monoclinic ZnGaInO4 in P2/m, #10, H in an interstitial position next to a Ga vacancy, Ga and Zn ordered in rows, charge -1, spin 1/2, about C1 symmetry, nucleus: Zn with 4 O at 1.96 to 2.00 Å, 2.0 Å from the atom with the most spin by PBEsol on HSE06 geometries (remark: this charge is never the stable one) -> CQ(⁶⁷Zn) 8.73 MHz, spin-up minus spin-down electron count in the atom's Voronoi cell 0.019 electrons
OH-terminated amorphous SiO2 (4.1 OH nm⁻²), reaction O-H* + Ta(NtBu)(NMe2)3 → O-Ta(NtBu)(NMe2)2* + HNMe2 (Ta(NtBu)(NMe2)3 = (tert-butylimido)tris(dimethylamido)tantalum), 1.45 nm² cell by optB88-vdW//r2SCAN+rVV10 (remark: r2SCAN+rVV10 missed its lab check on barriers; a lower path may exist; one patch of a glass that a learned potential made; the saddle may be that of another motion; the slab has a lower form) -> surface reaction barrier starting from the adsorbed state 0.12 eV, ETS − E(separated reactants) -1.59 eV